First-principles data

Q: What does r²SCAN give for Ca₃Cu₂Al₉ in Immm?
A: The average QTAIM atomic volume of Ca is 13.9 Å^3, the average QTAIM atomic volume of Cu is 21.8 Å^3 and the average QTAIM atomic volume of Al is 20.3 Å^3.

Q: What does r²SCAN give for Nb₂Ru₅B₂Sb in P4/mbm?
A: The average QTAIM atomic volume of Nb is 13.2 Å^3, the average QTAIM atomic volume of Ru is 15.4 Å^3, the average QTAIM atomic volume of B is 7.2 Å^3 and the average QTAIM atomic volume of Sb is 15.5 Å^3.

Task: estimate the r2SCAN+rVV10 result for C9H16O5Si2 in C2/c.
Answer: average QTAIM atomic volume of H 6.4 Å^3, average QTAIM atomic volume of Si 3.2 Å^3, average QTAIM atomic volume of C 9.1 Å^3 and average QTAIM atomic volume of O 16.0 Å^3

Task: estimate the r²SCAN result for NiHf₂S₄ in Cm.
Answer: average QTAIM atomic volume of Ni 12.3 Å^3, average QTAIM atomic volume of Hf 12.2 Å^3 and average QTAIM atomic volume of S 24.0 Å^3